At the DD-PBE0 on HSE06 geometries level, copper at the boron position in BN (F-43m) (charge +1, spin 3/2, about Td symmetry, nucleus: Cu with 4 N at 1.80 Å, part of the defect and with the most spin) (remark: not checked against measurements) shows a ⁶³Cu quadrupole coupling constant C$_Q$ of 0.00 MHz.
According to DD-PBE0 on HSE06 geometries, a pair made of In substituting for Hf and an interstitial Cu atom (In$_{Hf}$–Cu$_{i}$) in monoclinic HfO$_2$ (P2$_1$/c, monoclinic) (charge -1, spin 1/2, about C1 symmetry, nucleus: Cu with 3 O at 1.96 to 2.27 Å, 1 In at 2.58 Å and 3 Hf at 2.58 to 2.76 Å, part of the defect and with the most spin) (remark: not checked against measurements; this charge is never the stable one) has a ⁶³Cu quadrupole coupling constant C$_Q$ of -44.9 MHz.
At the r2SCAN on HSE06 geometries level, Cu on La's site in hexagonal La2O3 (P-3m1) (charge -1, spin 1/2, about Cs symmetry, nucleus: Cu with 4 O at 1.93 to 2.12 Å and 2 La at 3.20 Å, part of the defect and with the most spin) (remark: not checked against measurements) shows a ⁶³Cu quadrupole coupling constant C$_Q$ of 23.1 MHz.
According to r2SCAN on HSE06 geometries, a pair made of C substituting for O and an interstitial Cu atom (C$_{O}$–Cu$_{i}$) in alpha-Al$_2$O$_3$ (R$\bar{3}$c, rhombohedral) (charge 0, spin 1/2, about C1 symmetry, nucleus: Cu with 1 C at 1.91 Å, 5 O at 2.04 to 2.10 Å and 2 Al at 2.21 to 2.23 Å, part of the defect and with the most spin) (remark: not checked against measurements) has a ⁶³Cu quadrupole coupling constant C$_Q$ of -34.1 MHz.